DFT results

According to r²SCAN+rVV10, monoclinic Ni2 Te3 Ti1 [P2₁/m] has a V/N of 22.6 Å^3/atom.